{"formula": "BF2", "sg": "P21/c", "case": "at 0.5 GPa", "xc": "HSE06+D3", "calculated min. direct gap [eV]": 6.833}
{"formula": "La4PdAg3", "sg": "Pmm2", "xc": "r2SCAN+SOC", "density of states within about 0.2 eV of the Fermi energy [states/eV per atom]": 0.891}
{"formula": "Y3BiO6", "sg": "R-3", "xc": "AM05", "remark": "doubtful: it includes the strain energy of another functional's geometry", "enthalpy of formation [eV/atom]": -2.90}
{"formula": "Pt5SSe8Te", "sg": "P3m1, #156", "case": "(0001) biaxial strain, ε = +2%", "xc": "HSE06+D3(BJ)", "calculated electronic band gap [eV]": 0.00}